| Formula | Symmetry | Theory | Reflectance (450 nm) [%] | Reflectance (550 nm) [%] | Reflectance (633 nm) [%] | Reflectance (650 nm) [%] |
|---|---|---|---|---|---|---|
| RhScGe | P4/nmm | r2SCAN | 47 | 51 | 44 | 43 |